First-principles data

[DFT (LDA)] O-deficient orthorhombic Pca2_1 ZrO2 with uncompensated vacancies on 1.56% of the O sites, lattice-matched to the (111) plane of the polar phase at 0% biaxial strain, in its own lowest-energy orientation, Zr32O63 supercell (remark: not checked against measurements): energy relative to the polar o-phase (Pca2_1) film = 0.0 meV per formula unit
[LAK with a full core hole on r2SCAN geometries] amorphous GaZnO_x (Ga/Zn = 1/1), O atom (neighbours Ga at 1.85 Å (which has 4 O), Ga at 1.85 Å (4 O), Zn at 2.21 Å (4 O), Zn at 2.36 Å (5 O)), defect-free, melt-quenched sample 4, broadened by 1 eV, energy scale aligned to the experimental peak of ZnO (remark: such values missed their lab check; a learned potential made the glass): energy of the 5th of 6 peaks in the oxygen K-edge X-ray absorption spectrum = 540.8 eV, energy of the 6th of 6 peaks in the oxygen K-edge X-ray absorption spectrum = 544.7 eV
[r2SCAN on HSE06 geometries] GaAs, defect pair of a C substitutional on As and Ga on the As site, charge 0, spin 1/2, about Cs symmetry, nucleus: As with 4 Ga at 2.45 to 2.47 Å, 4.02 Å from the atom with the most spin, mean of 2 alike (remark: probably depends on the cell's size): net spin within the atom's Voronoi cell = 0.061 electrons
[r2SCAN molecular dynamics] fluorinated (-111)-oriented surface of monoclinic-phase HfO2 with fluorine at 18.3 atoms per square nanometre, one impact of a neutral 25 eV Xe atom, at normal incidence onto a 0 K slab, aimed 0.1 Å from the highest Hf, flight line 0.54 Å from F (height 1.8 Å above the top) and 0.10 Å from Hf (at the top) (remark: not checked against measurements; one trajectory, not a mean): number of unrestored bonds in the slab between the remaining atoms, after relaxing = 6, number of bonds formed in the slab between the remaining atoms after relaxation = 5
[RPBE on r2SCAN geometries] RhAl (Pm-3m), Re diffusing by the vacancy mechanism, on the Rh sublattice, in a pair with one Rh vacancy (remark: not checked against measurements; activation energies built on it missed their lab check): migration barrier in all three dimensions = 4.14 eV, E_saddle,max (solute hops) − E_min (solute–vacancy pair) = 4.14 eV
[PBEsol on HSE06 geometries] GaN capped with Si3N4 on its polar surfaces, N vacancy (charge -1; 5.1 Å into the amorphous Si3N4 from the interface at the Ga face (0001) of GaN; nearest its centre are Si at 1.7 Å, Si at 2.0 Å and N at 2.7 Å) in a stack (remark: atoms' shifts narrowly missed their lab check; one small model of the interface; includes a wider rearrangement of the stack; atoms move off their sites; a lower structure may be missing): defect-induced chemical shift of the nitrogen 1s binding energy (initial state, one atom, lower-valued of 2 environments at 3.3 Å from the defect centre) = -1.33 eV, defect-induced ΔEB(N 1s) (initial state, one atom 3.3 Å from the defect center, higher of 2 distinct values there) = 0.10 eV, initial-state Si 2p BE with the defect minus that without it, for one atom 3.4 Å from the defect center = -0.42 eV
[DD-RSH-CAM] Al7BN8 (Cm), C interstitial defect, alloy with an ordered atomic arrangement (remark: a lower state may be missing; this method missed its lab check): E(2+/+) - E_VBM = 3.05 eV, E_CBM - E(2+/+) = 2.84 eV, E(+/0) - E_VBM = 3.40 eV, donor ionization energy (+/0) = 2.50 eV
[DFT (r2SCAN)] grain-boundary diffusion of Zn along the (10-12)[1-210] symmetric tilt boundary of hcp Ru (remark: this method missed its lab check): migration energy of the Zn–vacancy pair on Ru sites along [1-210] = 2.18 eV, migration energy of the Zn–vacancy pair on Ru sites along [10-1-1] = 2.54 eV
[RPBE//rev-vdW-DF2] HCO on Ir(211) precovered with C5HF6O2 (hfac) at 1.6 per nm², 1.82 nm² cell, hfac: hexafluoroacetylacetonate (remark: the same calculation in rev-vdW-DF2 missed its lab check on clean surfaces; the clean surface's cell may differ in width): change in adsorbate binding energy from the clean surface (positive = weakened, negative = strengthened) = 0.04 eV
[r2SCAN + transition-state theory] V_O in a-In-Zn-O (In:Zn = 1:5), 150-atom supercell, sample 1 (remark: a learned potential made the glass; not checked against measurements; corrected for the glass's own relaxation): log10 D0 (cm²/s), q = +2, 100–400 °C = -0.4
[rev-vdW-DF2] Co(iPr-dad)2 adsorbed on Si-terminated CoSi2(111) precovered with 5.4 Cl per nm², 1.49 nm² cell, iPr-dad: 1,4-diisopropyl-1,4-diazabutadiene (remark: this method missed its lab check on clean surfaces): E_ads (negative if bound) = -2.07 eV, change in adsorbate binding energy from the clean surface (positive = weakened, negative = strengthened) = -0.57 eV
[DD-PBE0 on HSE06 geometries] zircon-type ZrSiO4, defect pair of an Al substitutional on Si and a P substitutional on Si, charge +1, spin 1/2, about Cs symmetry, nucleus: Zr with 8 O at 2.07 to 2.30 Å, 2.23 Å from the atom with the most spin: ⁹¹Zr quadrupole coupling constant CQ = 16.3 MHz, net spin within the atom's Voronoi cell = -0.009 electrons
[RPBE//r2SCAN+rVV10] Si(110) with a monolayer of H (one on each outermost Si atom), etch step (*Si)(*SiH)2SiI + HI(g) → (*Si)(*SiH)SiI2 + *SiH2 (HI breaking the Si-Si chain bond), 1.25 nm² surface cell (remark: not checked against measurements): adsorption energy E_ads before reaction (negative = exothermic) = 0.03 eV, energy of reaction (infinitely separated reactants to product) = 2.24 eV, reaction energy E_rxn of product formation at the best site located, referenced to infinitely separated reactants = 2.02 eV
[r2SCAN with semicore states] In-Ga-Zn oxide (amorphous, 2:1:3 metal atomic ratio), Zn atom (bonded to 5 O at 1.94 to 2.30 Å), undefected host, quenched structure no. 4 (remark: such values missed their lab check; a learned potential made the glass): nuclear quadrupole coupling constant C_Q of ⁶⁷Zn = -19.6 MHz
[LAK on r2SCAN geometries] amorphous GaZnO_x (Ga/Zn = 2/1), O atom (bonded to 2 Ga and 1 Zn; 3.03 Å from the defect) at an O vacancy holding one H (charge +1; as H on metal; the missing O was bonded to 2 Ga and 1 Zn; nearest metals Ga at 1.6 Å, Zn at 1.9 Å, Ga at 2.1 Å, Zn at 3.4 Å and Zn at 3.7 Å) (remark: such values missed their lab check; a learned potential made the glass): ¹⁷O NMR quadrupolar coupling parameter C_Q = -4.71 MHz
[r2SCAN ΔSCF] In-Ga-Zn oxide (amorphous, 2:1:2 metal atomic ratio), Zn atom (with a share of the trapped electrons; neighbours O at 1.95, 2.01 and 2.07 Å; nearest metal Ga at 2.41 Å; 1.89 Å from the defect) at an O vacancy holding one H (charge -1; as H on metal; the missing O was bonded to 1 In, 1 Ga and 1 Zn; nearest metals Ga at 1.8 Å, Zn at 1.9 Å, Zn at 2.5 Å, In at 2.7 Å and Ga at 3.6 Å) (remark: not checked against measurements; a learned potential made the glass; it may ionize in a larger cell; metals trap two of the electrons, and in HSE06 such forms are almost never as stable as charge +1; without the cell's charged background, about 0.2 eV higher per unit of positive charge): Zn 2p core-level binding energy shift relative to the Zn average in the defect-free film = -0.39 eV